DFT results

crystal & symmetry & functional & computed band gap [eV] \\
\hline
Li$_2$CoBr$_4$ & #10 & r2SCAN+U & 2.8 \\
P$_4$N$_3$Cl$_{11}$ & #146 & hybrid DFT (HSE06) & 4.3 \\
KP$_4$N$_7$ & #31 & hybrid DFT (HSE06) & 5.7 \\
YbZn3O4 & Cmmm & hybrid DFT (HSE06) & 0.0 \\